Computed values

HISS predicts that a threefold-coordinated Ga atom with one dangling bond and three N neighbours, near the interface between SiO₂ and the polar faces of Al₀.₂₅Ga₀.₇₅N (0.6 Å into the Al0.25Ga0.75N from interface 1, the metal face, (0001), of Al0.25Ga0.75N against SiO2, Fermi level at the VBM of Al0.25Ga0.75N, against H2 molecules) (remark: one site in one model; not checked against measurements) has a formation energy from the H-passivated site (charge +1) of -2.38 eV, a formation energy from the H-passivated site (charge 0) of 1.19 eV and a formation energy from the H-passivated site (charge -1) of 5.44 eV.
HISS predicts that an N dangling bond (backed by three Ga) near the interface of SiO2 on GaN(1-100) (0.9 Å into the GaN from interface 2, Fermi level at the VBM of GaN, against H2 molecules) (remark: one site in one model; not checked against measurements) has a formation energy from the H-passivated site (charge 0) of 2.74 eV and a formation energy from the H-passivated site (charge -1) of 4.70 eV.
HSE06 predicts that an undercoordinated Si atom with three O neighbours near the interface in model 4 of SiO₂ on Si(001) (3.3 Å into the amorphous SiO2 from interface 1, Fermi level at the VBM of Si, against H2 molecules) (remark: one site in one model; its depth differs with its charge; not checked against measurements) has a formation energy from the H-passivated site (charge +1) of 1.14 eV.
r2SCAN predicts that a trivalent silicon defect bonded to three Si atoms near the interface of HfO₂/SiO₂ on Si(001) (0.7 Å into the Si from interface 4, the lower (001) face of Si against SiO2, Fermi level at the VBM of Si, against H2 molecules) (remark: one site in one model; a lower electronic state wasn't relaxed; not checked against measurements) has a formation energy from the H-passivated site (charge +1) of 1.20 eV.